1. (10-11) rhombohedral Au-In-Sn compound Au3In3Sn surface (#148), thickness t = 13.1 Å: r²SCAN+SOC work function 4.26 eV
2. YZrGe (I4/mmm), (100) surface, 8.2 Å film: vdW-DF3-opt1 work function 3.53 eV
3. rhombohedral Ba-Cu-In compound BaCu2In (#166), substitutional gallium impurity at the indium site (Ga_{In}), site fraction 1/8: r2SCAN meta-GGA substitution energy -0.12 eV
4. orthorhombic Sn2Al2GaRhSc3 (#38): SevenNet-0 (machine-learned potential) shear modulus (Hill average) 16.15 GPa, Young's modulus (Hill average) 44.96 GPa, highest zone-centre vibration of the computed cell 320.7 cm⁻¹, Poisson's ratio (Hill average) 0.392, longitudinal speed of sound in a polycrystal 4.043 km/s, transverse speed of sound in a polycrystal 1.702 km/s
5. monoclinic strontium iridium gallium oxide (Sr2IrGaO6) (#12), neutral strontium vacancy (V_{Sr}), 30-atom supercell, elemental reference states: vdW-DF2 (remark: doubtful: it includes the strain energy of another functional's geometry) formation energy 7.27 eV
6. (1 0 0) tetragonal Mo-Co-Ni compound MoCo3Ni4 surface (#139), thickness t = 3.5 Å: HSE06 hybrid DFT computed band gap 0.00 eV
7. trigonal Cs2Sb2Al2O7 (#164): DFT (PBEsol) volume 19.3 Å³/atom
8. trigonal titanium cobalt arsenide (TiCo2As2) (#164): BEEF-vdW density of states within about 0.4 eV of the Fermi level 0.864 states/eV per atom